Calculated properties

MoSi2 (I4/mmm), free-standing 1.17 nm thick (001) film, atomic layers: 9, termination: Si on Mo (both surfaces), as-cut outer layer spacing: 1.29 Å, adsorbate: Cl (ordered, top surface), coverage: 9.7 atoms/nm², temperature: 300 K, current direction: [110]
functional: PBEsol on rescaled r2SCAN geometries
remark: not checked against measurements; the adsorbed atoms are so close that they probably repel and overlap
Sharvin conductance per unit width with EF shifted by -0.2 eV: 5.84 G₀/nm
Sharvin conductance per unit width with EF shifted by -0.1 eV: 5.55 G₀/nm
Sharvin conductance per unit width with EF shifted by +0.1 eV: 6.45 G₀/nm
Sharvin conductance per unit width with EF shifted by +0.2 eV: 6.47 G₀/nm

Al3Sc (Pm-3m), free-standing 1.18 nm thick (111) film, 5 atomic layers, with 3.5 N atoms/nm² adsorbed in an ordered layer on the top face, 300 K, current along [10-1]
functional: PBEsol on rescaled r2SCAN geometries
remark: not checked against measurements
Sharvin conductance per unit width with EF shifted by -0.2 eV: 5.31 G₀/nm
Sharvin conductance per unit width with EF shifted by -0.1 eV: 5.37 G₀/nm
Sharvin conductance per unit width with EF shifted by +0.1 eV: 4.55 G₀/nm
Sharvin conductance per unit width with EF shifted by +0.2 eV: 5.17 G₀/nm